Simulation summary

crystal  system  method  remark  out-of-plane internal field E_int in the film (positive if parallel to the polarization) [MV/cm]
ferroelectric Pca2_1 ZrO2(001) film sandwiched between W(110) electrodes under short-circuit conditions  8 cation planes thick, bcc W strained to fit the film, abrupt single-domain model, polarization counted from cubic fluorite, with 1/2 N added for each outermost cation at its top interface, polarized toward the top interface  PBEsol on r2SCAN+rVV10 geometries  not checked against measurements  -0.3